When cubic BaCaRuInO6 (space group F-43m) is calculated with PBEsol (remark: not the ground state; doubtful: the gap is so narrow that the bands may be inverted), the reciprocal of the direction-averaged inverse hole effective mass is 1.783 m0.
When monoclinic La3Au2Pb4 (space group C2/m) is calculated with HSE06, the cell volume per atom is 29.5 Å^3/atom.
We ran r²SCAN on MgNi4Ga3 (space group R-3m) (at 2 GPa) and found that its density of states within about 0.2 eV of the Fermi energy is 0.422 states/eV per atom.
We ran HSE06 on trigonal SrCdCu2As2 (space group P-3m1) (remark: doubtful: it includes the strain energy of another functional's geometry) and found that its ΔHf is -0.51 eV per atom.
We ran Stillinger-Weber (force field) on rhombohedral Cd5Zn2Se3Te4 (space group R3m) and found that its lowest zone-center optical phonon frequency (negative if imaginary) is 24.75 cm-1.
When Ca2BiNbO6 (space group C2/m) (-3% uniaxial strain along [010]) is calculated with HSE06, the computed minimum direct energy gap is 3.115 eV, the reciprocal of the direction-averaged inverse hole effective mass is 0.524 m0, the energy difference ΔE with respect to the unstrained lattice is 6.818 meV/atom and the longitudinal stress in uniaxial tension (+) or compression (−) is -5.012 GPa.
When V2In (space group Cmcm) is calculated with TM (remark: doubtful: the cell isn't fully relaxed), the computed energy band gap is 0.00 eV.
We ran MS0 on Ba3FeRuO8 (space group R3m) and found that its density of states within about 0.4 eV of the Fermi energy is 0.419 states/eV per atom, its spin polarisation of the electronic states near the Fermi level is -70.00 % and its maximum spin magnetic moment on a single atom is 0.878 μB.
We ran PBEsol on Cd3HgSe4 (space group Pmm2) and found that its ΔHf is -0.48 eV per atom.
We ran r²SCAN on monoclinic In2Ga2P3As (space group Pm) and found that its cell volume per atom is 23.6 Å^3/atom.
When Ga2AlNAs2 (space group P-3m1) is calculated with HSE06, the density of states within about 0.2 eV of the Fermi energy is 0.255 states/eV per atom.
We ran r2SCAN+rVV10 on tetragonal Sc5P4S (space group I4/mmm) (at 3 GPa) and found that its density of states within about 0.2 eV of the Fermi energy is 0.186 states/eV per atom.